DFT results

gas-phase dissociation PtHMe(cod)⁺ → PtMe(cod)⁺ + H, cod: 1,5-cyclooctadiene by ωB97M-V//ωB97X-D3(BJ) (remark: not checked against measurements) → 0 K dissociation energy 1.63 eV
gas-phase dissociation NiMe2(cod)⁻ → NiMe2⁻ + cod, cod: 1,5-cyclooctadiene by ωB97M-V//ωB97X-D3(BJ) (remark: not checked against measurements; the double hybrid and the other functionals disagree) → 0 K dissociation energy 0.35 eV
gas-phase dissociation YH(NEtMe)2⁻ → Y(NEtMe)2 + H⁻ by ωB97M-V//ωB97X-D3(BJ) (remark: not checked against measurements) → 0 K dissociation energy 2.79 eV
the gas-phase dissociation PtMe2(PMe3)⁺ → PtMe(PMe3) + CH3⁺ by ωB97M-V//ωB97X-D3(BJ) (remark: not checked against measurements) → 0 K dissociation energy 4.93 eV
gas-phase dissociation IrCp(CO)(NCMe)⁻ → IrCp(CO)⁻ + MeCN, NCMe: acetonitrile by ωB97M-V//ωB97X-D3(BJ) (remark: not checked against measurements; the ion may have a lower form) → 0 K dissociation energy 0.68 eV
the gas-phase dissociation Nb(CF3)Cl4⁺ → Nb(CF3)Cl3⁺ (rearranged) + Cl by ωB97M-V//ωB97X-D3(BJ) (remark: not checked against measurements) → 0 K dissociation energy 2.06 eV
gas-phase dissociation Co(CO)2(NO)(thf)⁻ (in loosely held pieces) → Co(CO)2(NO)⁻ + THF, thf: tetrahydrofuran by ωB97M-V//ωB97X-D3(BJ) (remark: not checked against measurements; spin-contaminated) → 0 K dissociation energy 0.33 eV
gas-phase dissociation CrCp(NH2)⁺ → Cr(NH2) + Cp⁺ by ωB97M-V//ωB97X-D3(BJ) (remark: not checked against measurements; unsure, as CCSD(T) disagrees) → 0 K dissociation energy 5.22 eV
gas-phase dissociation SbH2(NEt2)⁻ → SbH2 + NEt2⁻ by ωB97M-V//ωB97X-D3(BJ) (remark: not checked against measurements; the ion is at best metastable) → 0 K dissociation energy 1.06 eV
gas-phase dissociation MoO2(NH2)(iPr-amd)⁺ → MoO(NH2)(iPr-amd) + O⁺, iPr-amd: N,N'-diisopropylacetamidinato by ωB97M-V//ωB97X-D3(BJ) (remark: not checked against measurements) → 0 K dissociation energy 11.57 eV
the gas-phase dissociation ZrCl(NMe2)2⁺ → ZrCl(NMe2) + NMe2⁺ (rearranged) by ωB97M-V//ωB97X-D3(BJ) (remark: not checked against measurements; a ground state's spin is unsure) → 0 K dissociation energy 3.85 eV
gas-phase dissociation Zr(vinyl)(NMe2)3⁺ (rearranged) → Zr(NMe2)3 + C2H3⁺ by ωB97M-V//ωB97X-D3(BJ) (remark: not checked against measurements) → 0 K dissociation energy 5.11 eV
gas-phase dissociation Zr(SiH3)(NMe2)3⁺ → Zr(SiH3)(NMe2)2 + NMe2⁺ (rearranged) by ωB97M-V//ωB97X-D3(BJ) (remark: not checked against measurements) → 0 K dissociation energy 2.51 eV
gas-phase dissociation Si(NMe2)3(OH)⁺ → Si(NMe2)2(OH) + NMe2⁺ (rearranged) by ωB97M-V//ωB97X-D3(BJ) (remark: not checked against measurements) → 0 K dissociation energy 2.78 eV
the gas-phase dissociation FeCpMe(CO)2⁻ → FeMe(CO)2⁻ + Cp by ωB97M-V//ωB97X-D3(BJ) (remark: not checked against measurements; the double hybrid and the other functionals disagree; spin-contaminated) → 0 K dissociation energy 2.23 eV
gas-phase dissociation As(NH2)(OtBu)2⁻ → As(OtBu)2 + NH2⁻ by ωB97M-V//ωB97X-D3(BJ) (remark: not checked against measurements; the ion is at best metastable) → 0 K dissociation energy 2.27 eV